Calculated properties

r2SCAN shifted to the HSE06 gap predicts that CdGe(PO4)2 (C2/m) has a refractive index extrapolated to infinite wavelength of 1.71, an ion-clamped dielectric constant of 2.92, an optical constant n at 589 nm of 1.72, a long-wavelength Δn of 0.044, an optical anisotropy Δn (589 nm) of 0.046 and an Abbe's number of 68.

r2SCAN+U predicts that CrZrVO6 (P42nm) has a Zr quadrupolar coupling magnitude of 24.9 MHz, a Zr NQR frequency ν_NQR (highest line) of 7.40 MHz, a main component Vzz of the EFG tensor at V of 1.38 ×10²¹ V/m², a ηQ(V) of 0.79, a V quadrupolar coupling magnitude of 1.73 MHz and a V NQR frequency ν_NQR (highest line) of 0.347 MHz.

r2SCAN gives TmPt2Sn (P63/mmc, no. 194) (remark: metallic, and in good metals electrons carry most of the heat) an electronic part of the thermal conductivity at room temperature derived from the electrical resistivity via the W–F law of 44 W m⁻¹ K⁻¹, a K/μ of 2.67, a vl of 3.94 km s⁻¹, a transverse speed of sound of 1.97 km s⁻¹, a mean sound velocity vm of 2.21 km s⁻¹, a Debye temperature of 244 K and an amorphous limit of the lattice thermal conductivity of 0.60 W m⁻¹ K⁻¹.

r2SCAN predicts that ordered Ba0.5Sr0.5PtGa2 (Amm2, no. 38) has a free-carrier plasma frequency of 3.84 eV, a √⟨v_F²⟩ of 5.25 ×10⁵ m/s, an electrical resistivity times electron MFP of 18.7 ×10⁻¹⁶ Ω m², a plasma frequency along the direction where it is lowest of 3.36 eV, a largest intraband plasma frequency of 4.33 eV and a ρ0λ along the best axis of 14.7 ×10⁻¹⁶ Ω m².

r2SCAN predicts that Sr4Pd2Pt (R-3m, no. 166) has a Bader volume averaged over Sr sites of 21.5 Å^3, a Bader volume averaged over Pd sites of 42.1 Å^3 and a Bader volume averaged over Pt sites of 34.0 Å^3.

r2SCAN gives MoMnPt14 (P4/mmm, no. 123) a largest on-site spin moment (sphere-integrated) of 4.08 μB.

r2SCAN predicts that Sc2MnPd9 (P4/mmm, no. 123) has a slope of ln(magnetic moment) vs. ln(volume) of 0.15 and a bulk modulus B of 158 GPa.

r2SCAN predicts that La12AgAl3 (P4/mmm) has a volume per atom of 31 Å³/atom.